Calculated properties

| Compound | Space group | Theory | Result |
|---|---|---|---|
| PdAu8Al2 | C2/m | r²SCAN | plasma frequency 6.56 eV; rms Fermi velocity 9.58 ×10⁵ m/s; resistivity times mean free path 11.4 ×10⁻¹⁶ Ω m²; lowest plasma frequency 5.97 eV; highest plasma frequency 7.05 eV; resistivity times mean free path along best axis 10.2 ×10⁻¹⁶ Ω m² |
| ThNp2F11 | Ibam | r²SCAN+U | net magnetic moment 0.50 μB/atom |